Simulation summary

Q: What does r²SCAN+rVV10 with HSE06 band edges give for Pna21 CdP2(100) on P63mc ZnO(11-20)?
A: The valence offset (film less substrate) is 1.67 eV and the conduction offset (film less substrate) is 1.26 eV.

Task: estimate the r²SCAN+rVV10 with HSE06 band edges result for F-43m CdS(111)B on top of R-3c Ga2O3(0001), coincidence cell 2.
Answer: valence offset (film less substrate) 0.728 eV and conduction offset (film less substrate) -1.80 eV

Q: What does r²SCAN+rVV10 with HSE06 band edges give for Pnma SrH2(001) on top of F-43m ZnS(111)B, coincidence cell 4?
A: The valence offset (film less substrate) is -0.721 eV and the conduction offset (film less substrate) is 0.0853 eV.

Task: estimate the r²SCAN+rVV10 with HSE06 band edges result for I-42d CuInSe2(101) on top of I-42d CuAlSe2(101).
Answer: valence offset (film less substrate) 0.314 eV and conduction offset (film less substrate) -1.25 eV

Q: What does r²SCAN+rVV10 with HSE06 band edges give for P4/nmm LiOH(001) on Fm-3m BaO(100)?
A: The valence offset (film less substrate) is -2.36 eV and the conduction offset (film less substrate) is 0.601 eV.

Task: estimate the r²SCAN+rVV10 with HSE06 band edges result for P6_3mc MgTe(10-10) on top of P6_3mc CdS(11-20).
Answer: valence offset (film less substrate) 0.579 eV and conduction offset (film less substrate) 1.50 eV

Q: What does r²SCAN+rVV10 with HSE06 band edges give for F-43m BN(110) on top of Ia-3 Ho2O3(110) (remark: 4f levels left out)?
A: The valence offset (film less substrate) is 1.11 eV and the conduction offset (film less substrate) is 1.36 eV.

Q: What does r²SCAN+rVV10 with HSE06 band edges give for Fm-3m CaO(100) on top of Pn-3m SiC2N4(100)?
A: The valence offset (film less substrate) is -0.413 eV and the conduction offset (film less substrate) is -0.664 eV.

Task: estimate the r²SCAN+rVV10 with HSE06 band edges result for R-3c Ga2O3(01-12) on top of Ibam Ba2ZnBi2(010).
Answer: valence offset (film less substrate) -4.05 eV and conduction offset (film less substrate) 0.551 eV

Task: estimate the r²SCAN+rVV10 with HSE06 band edges result for P-4m2 InGaSb2(100) [zincblende (110)] on top of Fm-3m MgO(100), coincidence cell 2.
Answer: valence offset (film less substrate) 2.25 eV and conduction offset (film less substrate) -4.33 eV

Q: What does r²SCAN+rVV10 with HSE06 band edges give for Pnnm FeP2(010) on top of I-42d CuInS2(103)?
A: The valence offset (film less substrate) is -0.573 eV and the conduction offset (film less substrate) is -0.147 eV.

Task: estimate the r²SCAN+rVV10 with HSE06 band edges result for I-42d CuGaSe2(110) on F-43m GaP(110).
Answer: valence offset (film less substrate) 0.156 eV and conduction offset (film less substrate) -0.693 eV